ordered Ga₀.₈₇₅Al₀.₁₂₅As [#216], Pb_Al center, alloy with an ordered atomic arrangement by DD-RSH-CAM => shortest Pb–As separation, defect charge 0 2.70 angstrom, Pb off-site displacement, q = 0 0.02 angstrom